According to r2SCAN+rVV10, the reaction N-H* + Al(OiPr)3 → N-Al(OiPr)2* + iPrOH (first ligand exchange) on β-Si3N4(0001) (NH2: 6.0/nm², NH: 6.0/nm²) (1.50 nm² cell) has a final length of the Al-N bond formed in the reaction of 1.77 Å.